Computed values

* Ni2Au3CuSn6 in P-31m, (11-20) slab, d_slab = 10.7 Å: HSE12 calculated band gap 0.00 eV
* YScCu in P4/nmm, (101) slab, d_slab = 11.1 Å: GAM calculated band gap 0.00 eV
* Hf3Pd2NiGaAl2, (010)-cut slab, approximately 12 Å in thickness, {10-10}-oriented in the parent hexagonal frame, gold in place of the outermost palladium: DFT-r2SCAN calculated band gap 0.00 eV
* YZrB4 in P6/mmm: HSEsol calculated band gap 0.00 eV
* InGaNAs in R3m, (11-20) surface, 9.3 Å film: DFT-r2SCAN calculated band gap 0.23 eV
* Li4BaAs2 in R-3m: WC calculated band gap 0.56 eV
* Y3Cu in P4/mmm, (110) surface, 12.2 Å film: DFT-HSE06 calculated band gap 0.00 eV
* GeTe2 in I-42d: DFT-HSE06 calculated band gap 0.31 eV; vs lab value: GeTe2 (amorphous): optical gap 0.85 eV (film, as-deposited, 100 nm thick, Tauc plot)
* Mg2HfO4 in C2/m, (100) slab, d_slab = 15.8 Å: HISS+SOC calculated band gap 6.43 eV
* K2PdS2 in Immm, (100) surface, 7.2 Å film: DFT-r2SCAN calculated band gap 0.72 eV
* MgZr2Au3, (101) film, about 12 Å thick ({301} on the underlying tetragonal axes), with Hg for the outermost Au: HISS calculated band gap 0.00 eV
* Ca2Mg4Zn, (0001)-cut slab, ~15 Å thick, indexed on the ordered crystal's axes, outermost Mg replaced by Ag: DFT-HSE06 calculated band gap 0.00 eV
* ZrTiSi, (001)-cut slab, ~7 Å thick, indexed on the ordered crystal's axes, outermost Zr replaced by Hf: DFT-HSE06 calculated band gap 0.00 eV
* PdPtGe in P63mc, (10-10) slab, d_slab = 14.2 Å: DFT-HSE06 calculated band gap 0.00 eV
* In5AlAs2P4 in P1: DFT-r2SCAN calculated band gap 1.15 eV
* Pt5Sn in Cmmm, (100) slab, d_slab = 10.0 Å: r2SCAN+SOC calculated band gap 0.00 eV
* Mg2Si in P4/nmm, (100) surface, 4.1 Å film: BLYP calculated band gap 0.00 eV; vs lab value: bulk Mg2Si (antifluorite, Fm-3m): band gap 0.78 eV (indirect, extrapolated to 0 K, electrical measurements)
* Fe3Al2B2 in Cmmm: HSE12 calculated band gap 0.00 eV
* PtAg3 in C2/m, (010) surface, 5.7 Å film: DFT-HSE06 calculated band gap 0.00 eV
* YSiTe3 in P-31m, two-dimensional (2D) nanosheet, 2 monolayers: LDA+SOC calculated band gap 0.60 eV
* HfTe2Cl2 in C2/m, (110) slab, d_slab = 10.7 Å: DFT-HSE06 calculated band gap 0.00 eV
* Fe4Co4PtNi in Amm2, (010) slab, d_slab = 3.6 Å: DFT-HSE06 calculated band gap 0.00 eV
* VB3 in R-3m, (11-20) surface, 7.3 Å film: DFT-HSE06 calculated band gap 0.00 eV
* SrCa2Zn2Ga2 in R-3m, (11-20) slab, d_slab = 9.0 Å: HSE12 calculated band gap 0.00 eV